[PBEsol on HSE06 geometries] β-Si3N4, mercury substitutional on silicon (HgSi), charge -1, spin 1/2, about Cs symmetry, nucleus: Hg with 4 N at 2.07 to 2.16 Å, part of the defect, 2.16 Å from the atom with the most spin (remark: the isotropic part lacks core polarization): isotropic ¹⁹⁹Hg hyperfine coupling a = -362 MHz, axial ¹⁹⁹Hg hyperfine coupling b (A∥ = a + 2b) = 124 MHz
[r2SCAN on HSE06 geometries] alpha-Al2O3, mercury substitutional on aluminum (HgAl), charge +2, spin 1/2, about C1 symmetry, nucleus: Hg with 6 O at 2.00 to 2.18 Å, part of the defect, 2.18 Å from the atom with the most spin (remark: the isotropic part lacks core polarization): isotropic ¹⁹⁹Hg hyperfine coupling a = -918 MHz, axial ¹⁹⁹Hg hyperfine coupling b (A∥ = a + 2b) = 99.8 MHz